Computed values

Within WC, monoclinic Ag10ClI3P2S8 (Cm) (remark: doubtful: it includes the strain energy of another functional's geometry) is found to have a mixing energy relative to Ag5PS4Cl2 and Ag5PS4I2 in the Amm2 structure of -2.6 meV/atom.
monoclinic Ag5ClIPS4 (Pm) was studied in r2SCAN (remark: doubtful: it includes the strain energy of another functional's geometry), where its mixing energy relative to Ag5PS4Cl2 and Ag5PS4I2 in the Amm2 structure equals -3.241 meV/atom.